Simulation summary

## amorphous SiO2 with 4.1 OH per nm², band of the C-C stretch of CH3 bonded to C (mixed with the N-C stretch of CH2 bonded to C and N; the lower in wavenumber of 2 such; one mode per cell) at the reacting site after the step (O)2Hf(NEtMe)2* + H2O → (O)2Hf(NEtMe)(OH)* + HNEtMe (earlier: Hf(NEtMe)4 binds at O-H and loses NEtMe as HNEtMe, then the grafted group loses NEtMe as HNEtMe to another O-H), 1.5 nm² cell
DFT (PBEsol) results
remark: not checked against measurements; one small patch, and a learned potential made the glass; the product may have lower forms
infrared intensity (per cell, field normal to the surface): 7.1 km/mol